{"compound": "rhombohedral Rh₈AlGa₇", "space_group": "R3, rhombohedral", "method": "HSE06", "remark": "doubtful: it includes the strain energy of another functional's geometry", "mixing energy relative to RhAl and RhGa in the P213 structure [meV atom⁻¹]": -0.376}
{"compound": "Rh2AlGa", "space_group": "P21", "method": "PET-OMAD-S+D3(BJ) (machine-learned potential)", "mixing energy relative to RhAl and RhGa in the P213 structure [meV atom⁻¹]": 0.286}